{"formula": "Li2O", "sg": "Fm-3m", "xc": "GGA-PBE", "lattice constant a [Å]": 4.626, "density [g/cm³]": 2.005, "mean distance to the nearest neighbour [Å]": 2.003, "mean distance from O to its 8 nearest neighbours [Å]": 2.003, "lab value": "a = 4.62 Å (fluorite, X-ray diffraction), density = 2013 kg/m³ (298 K)"}
{"formula": "hexagonal CrSi2", "xc": "GGA-PBEsol", "calculated band gap [eV]": 0.3, "lab value": "band gap = 0.35 eV (C40 hexagonal, indirect)"}
{"formula": "Sc2O3", "sg": "P-3m1", "xc": "GGA-PBE", "remark": "doubtful: it includes the strain energy of another functional's geometry", "energy of formation [eV per atom]": -3.4, "lab value": "Sc2O3 (Ia-3): formation enthalpy = -1870 kJ/mol"}
{"formula": "ZnCdSn2O6", "sg": "R3", "xc": "AM05", "calculated band gap [eV]": 1.1}
{"formula": "SnZnTe2", "sg": "R3m", "case": "two-dimensional (2D) nanosheet, 1L", "xc": "PBE+D3(BJ)", "energy of formation [eV per atom]": -0.1}
{"formula": "Zn2SeTe (11-20)", "sg": "P3m1", "case": "4.2 Å thick layer", "xc": "HSE06@PBE", "calculated band gap [eV]": 3.5, "lab value": "bulk ZnSe0.5Te0.5 (alloy, F-43m): band gap = 2.3 eV"}
{"formula": "Ta3CrTe8", "case": "two-dimensional (2D) nanosheet", "xc": "DFT-LDA", "remark": "not the ground state", "density of states within about 0.4 eV of the Fermi level [states/eV per atom]": 0.521, "spin polarisation near the Fermi level [%]": 23.05, "largest spin moment on one atom [μB]": 2.375}
{"formula": "SrCuOS", "sg": "Pm", "case": "As-for-S substitution (next to 1 Cu), 1 out of 8", "xc": "PET-OMat-S (machine-learned potential)", "substitution energy [eV]": 1.2}
{"formula": "Sb4SSeTe4", "sg": "Pm", "case": "sheet, 2 layers", "xc": "HSE06@PBE", "remark": "doubtful", "electron affinity [eV]": 4.9}
{"formula": "Mg2GeO4", "sg": "P-3m1", "case": "P substituting for O (site 1 of 2), 1 in 16", "xc": "HSE06@PBE", "remark": "doubtful", "calculated widest gap near the Fermi level [eV]": 1.100, "lab value": "Mg2GeO4 (spinel, Fd-3m): optical gap = 5.1 eV (film, spectroscopic ellipsometry)"}
{"formula": "CaSn3Te4", "sg": "Pm-3m", "xc": "PET-MAD-S 1.6 (machine-learned potential)", "energy of formation [eV per atom]": -0.7}
{"formula": "TiAg", "sg": "C2/m", "xc": "GGA-PBE", "density of states within about 0.4 eV of the Fermi level [states/eV per atom]": 1.073, "Drude plasma energy (mean over directions) [eV]": 3.713, "resistivity times mean free path, ρλ (mean over directions) [10⁻¹⁶ Ω m²]": 11.74, "energy of mixing from Ti and Ag in the P63/mmc structure [meV/atom]": 77.41}
{"formula": "Cd2ZnS2Se", "sg": "P3m1", "case": "In-for-Zn substitution, 1 out of 4", "xc": "GGA-PBE", "lattice constant a [Å]": 4.192, "lattice constant c [Å]": 10.29, "mean distance from the doped site to its 4 nearest neighbours [Å]": 2.678, "change in volume per atom [%]": 3.411}
{"formula": "PbSnSSe", "sg": "P3m1", "xc": "PET-OMAD-S (machine-learned potential)", "volume [Å³ per atom]": 27}
{"formula": "MoSeTe", "sg": "P-3m1", "case": "Br substituting for Te, under +1.2% of biaxial strain in the (0001) plane (on the ordered crystal's own axes), 1 in 8", "xc": "DFT-LDA", "remark": "doubtful", "net spin moment of the cell [μB]": 0.274, "largest spin moment on one atom [μB]": 0.079}
{"formula": "1T-TiSe2", "sg": "P-3m1", "xc": "PBE+D3(BJ)", "lattice constant a [Å]": 3.483, "lattice constant c [Å]": 5.838, "lab value": "a = 3.548, c = 5.988 Å (trigonal C6, 298 K)"}